First-principles data

PbTiO₂ [Cmcm] was studied in r2SCAN+U+rVV10, where its heat of formation equals -2.42 eV/atom.